Computed values

Calculations on monoclinic SrB2S4 in P21/c, #14 with DFT-r2SCAN yield a static dielectric constant ε_0 of 9.6.
With r²SCAN+rVV10 and HSE06, we obtain for CuZrF6·4H2O in P21/c a static dielectric constant ε_0 of 6.4.
Calculations on BaCuSi2P3 in P21/m with DFT-r2SCAN yield a static dielectric constant ε_0 of 15.4.
Calculations on rhombohedral Na3VO4·3H2O in R3, #146 with DFT-r2SCAN yield a static dielectric constant ε_0 of 6.7.